At the HSE12 level, silver sulfite (Ag2SO3) in P2_1/c, no. 14 shows a calculated minimum vertical band gap of 4.259 eV. Measurements on it find an optical gap of 3.31 eV (powder, UV-vis diffuse reflectance).
At the r²SCAN level, a neutral In vacancy (site 6 of 6) in In6N5As in P3m1 (36-atom cell, from the pure elements) shows a defect formation energy of 5.07 eV.
At the HSE06 level, KGeF3 in P21/m shows a calculated minimum vertical band gap of 5.364 eV.
At the r²SCAN level, FeCoPt2O6 in Cmmm, no. 65 shows a magnetic moment per atom of 0.50 Bohr magnetons per atom.